| formula | case | theory | remark | result |
|---|---|---|---|---|
| HCOO adsorbed on the MeCp-precovered Rh(211) surface (1.7 MeCp/nm²) | 1.78 nm² cell | rev-vdW-DF2 | this method missed its lab check on clean surfaces; the layer has a lower arrangement that the search missed | formation energy w.r.t. H₂O(g) + CH₄(g) + H₂(g) 0.57 eV |
| C2 adsorbed on Ru(10-15) already carrying 8.9 O adatoms per square nanometre | 1.35 nm² cell | RPBE//rev-vdW-DF2 | the same calculation in rev-vdW-DF2 missed its lab check on clean surfaces; the layer rearranges into a higher form than its reference, and a lower one may exist; the search may have missed a lower arrangement of the layer | energy of formation from CH₄(g) and H₂(g) 3.76 eV; adsorption energy difference from the bare surface (positive if weaker) 1.12 eV |